Calculated properties

crystal, symmetry, case, method, remark, result
Ti3Nb2C4, "C2/m, monoclinic", -, r²SCAN, -, volume 11.7 Å³ per atom
AcOF, "F-43m, cubic", -, TASK, -, calculated band gap 6.67 eV
LuNiSi2, "Cmcm, orthorhombic", -, r²SCAN, -, volume 15.4 Å³ per atom
MgHg2CdS4, "I-42m, tetragonal", -, "derived from AMSET without the carriers' screening of phonons (r2SCAN's bands fitted to HSE06's, with spin-orbit coupling), and from the phonons' Boltzmann equation (r2SCAN+rVV10)", -, peak figure of merit with electrons at 600 K for the lattice scaled from 300 K 0.283
LaCuTe2, "P3m1, trigonal", -, r²SCAN, -, formation energy -1.14 eV per atom
chalcopyrite CdSnP2, I-42d, -, r2SCAN+rVV10, -, shear modulus 31 GPa; Young's modulus 81 GPa
PbSnO3, "R-3, rhombohedral", -, HSE06+D3, with spin-orbit coupling, energy above competing phases 32 meV/atom
YCu4In, "F-43m, cubic", -, r²SCAN, -, density 8.20 g/cm³; energy above competing phases -28 meV/atom; states at Fermi level 0.04 per eV per atom
SrCa5O6, C2/m, -, r²SCAN, -, lattice thermal conductivity along a at 300 K by the Boltzmann equation in r2SCAN 9.18 W/(m K); lattice thermal conductivity along b at 300 K by the Boltzmann equation in r2SCAN 8.25 W/(m K); lattice thermal conductivity along c at 300 K by the Boltzmann equation in r2SCAN 9.47 W/(m K); free path beyond which half of the heat is carried at 300 K by the Boltzmann equation in r2SCAN 47.7 nm; mean lattice thermal conductivity with one isotope of each element at 300 K by the Boltzmann equation in r2SCAN 8.99 W/(m K); share of the heat-carrying phonons' scattering that is by four-phonon collisions at 300 K by the Boltzmann equation in r2SCAN 6.9 %
Nb3W2Mo4, "P-3m1, trigonal", -, r²SCAN, -, shear modulus 107 GPa; Young's modulus 280 GPa
Ti5Al3C, "P63/mcm, hexagonal", -, r²SCAN, -, magnetic moment 0.00 μB per atom
cryolite-type Na3CrF6, -, -, r2SCAN+U, -, formation energy -3.08 eV per atom
Sm3NiSi2, "Pnma, orthorhombic", "(102) surface plane, spin-unpolarized", PBEsol, -, work function 2.94 eV
La3BiO7, "Cmcm, orthorhombic", -, DD-r2SCANH with spin-orbit coupling, -, calculated band gap 3.52 eV
Cd2GeO4, "Imma, orthorhombic", -, Boltzmann equation in the hybrid HSE06, -, "share of the lattice thermal conductivity that is tunnelling between modes at 300 K by the Boltzmann equation in HSE06 8.00 %; ratio of the best direction's lattice thermal conductivity to the worst's at 300 K by the Boltzmann equation in HSE06 1.23; lattice thermal conductivity in its worst direction at 300 K by the Boltzmann equation in HSE06 5.30 W/(m K); mean width of the phonons, as a share of their frequency, at 300 K by the Boltzmann equation in HSE06 3.50 %; mean lattice thermal conductivity at 300 K by the Boltzmann equation in HSE06 5.89 W/(m K); mean lattice thermal conductivity in HSE06 at 300 K in grains of 20 nm 2.5 W/(m K)"
Nb3Zn3N, "Fd-3m, cubic", -, r²SCAN, -, shear modulus 110 GPa; Young's modulus 275 GPa